Computed values

- ordered In0.5Al0.5As0.625Sb0.375 [Cm, monoclinic], neutral Sb antisite on the In site (site 3 of 4), calculated in a cell of 32 atoms: TASK computed gap between filled and empty levels 0.000 eV
- Ag3AuSe2 [I4132], Bi substituting for Se, 6.25% Bi: optB88-vdW computed gap between filled and empty levels 0.000 eV
- ordered In0.5Al0.5As0.5Sb0.5 [R3m, rhombohedral], Pb replacing In (next to 1 As and 3 Sb), substitution level 1/8: r2SCAN meta-GGA computed gap between filled and empty levels 0.000 eV
- rocksalt SrO, Si replacing O, substitution level 1/16: DD-r2SCANH computed gap between filled and empty levels 0.000 eV, net spin moment of the cell 2 μB, largest spin moment on one atom 0.525 μB
- ZnO2 [Pa-3], Fe substituting for Zn, 25% Fe: r2SCAN+SOC computed gap between filled and empty levels 0.000 eV
- ordered PbS0.75Se0.25 [P-1, triclinic], neutral vacant Se site, calculated in a cell of 32 atoms: DFT (PBEsol) computed gap between filled and empty levels 0.147 eV
- Cu2HgSnTe4 [I-42m], W substituting for Sn, 1 in 4: HSE06 hybrid DFT computed gap between filled and empty levels 0.000 eV
- wurtzite-stannite Cu2ZnSnS4, Ga replacing Zn, substitution level 1/4: HSE06 hybrid DFT computed gap between filled and empty levels 0.000 eV
- SrSnS3 [R-3, rhombohedral], vanadium replacing Sn, substitution level 1/6: DFT (PBEsol) computed gap between filled and empty levels 0.075 eV
- ZrPtSi [Pnma, orthorhombic], As replacing Si, substitution level 1/8: DFT-LDA computed gap between filled and empty levels 0.000 eV
- stannite-type Cu2CdSnSe4, Ge replacing Se, substitution level 1/16: HSE06 hybrid DFT computed gap between filled and empty levels 0.000 eV
- ordered Hf0.5Ti0.5Zn [P4/mmm, tetragonal], W replacing Ti, substitution level 1/8: HSE06 hybrid DFT computed gap between filled and empty levels 0.000 eV
- ordered Ta0.5Nb0.5P [C2, monoclinic]: DFT (PBEsol) computed gap between filled and empty levels 0.000 eV
- 1T-TiS2, Si replacing Ti, substitution level 1/9: r2SCAN meta-GGA computed gap between filled and empty levels 0.017 eV
- alpha-PbO2 [Pbcn], F substituting for O, 1 in 16: optPBE-vdW computed gap between filled and empty levels 0.000 eV
- AgC2N3 [Pnma, orthorhombic], As replacing C (site 2 of 2), substitution level 1/16: DD-PBE0 computed gap between filled and empty levels 2.439 eV, net spin moment of the cell 1 μB, largest spin moment on one atom 0.532 μB